Simulation summary

Calculations on the initial uptake of TiBr4 with no inhibitor on bare Cu(111) against SiOCH (modelled by methylated amorphous SiO2 with 2.8 Si-CH3 and 1.4 OH per nm²) (precursor pressure of 10 Pa) with transition-state theory on optB88-vdW//r2SCAN+rVV10 (no better than guessing on published processes) (remark: r2SCAN+rVV10 missed its lab check on sticking probabilities; first steps on ideal surfaces, not a film's selectivity; one patch of a glass that a learned potential made; the limits are for a further step that takes 1 s or no time; the slab may have a lower form; this approach missed its lab check on selectivity; uptake on Cu(111) is rough) yield a minimum log10 ratio of the uptake rate on Cu(111) to that on SiOCH at 250 °C of -1.3, a minimum log10 ratio of the uptake rate on Cu(111) to that on SiOCH at 400 °C of -3.6, a minimum log10 ratio of the uptake rate on Cu(111) to that on SiOCH at 550 °C of -5.1, an upper limit of log10 of the uptake rate on Cu(111) over that on SiOCH at 250 °C of 2.7, an upper limit of log10 of the uptake rate on Cu(111) over that on SiOCH at 400 °C of 3.1 and an upper limit of log10 of the uptake rate on Cu(111) over that on SiOCH at 550 °C of 3.3.